Computed values

| Crystal | Space group | System | Functional | Remark | Isotropic hyperfine parameter a for ¹⁷O [MHz] | Anisotropic ¹⁷O hyperfine coupling constant b (A∥ = a + 2b) [MHz] | Oxygen-17 quadrupole coupling constant (QCC) [MHz] | Atomic spin population (Voronoi partitioning) [electrons] |
|---|---|---|---|---|---|---|---|---|
| polar orthorhombic HfO2 | Pca21, No. 29 | Al_Hf defect, charge 0, spin 1/2, about C1 symmetry, nucleus: O with 1 Al at 1.97 Å and 2 Hf at 2.36 to 2.44 Å, with the most spin | DD-PBE0 on HSE06 geometries | a lower, rearranged state exists; the electron may be partly the host's own | -47.1 | -121 | -12.9 | 0.801 |
| alpha-quartz SiO2 | - | (Ge_Si–v_O) defect complex, charge -1, spin 1/2, about C1 symmetry, nucleus: O with 2 Si at 1.60 to 1.64 Å, 3.71 Å from the atom with the most spin | PBEsol on HSE06 geometries | a lower, rearranged state exists | -64.9 | -9.28 | -4.44 | 0.064 |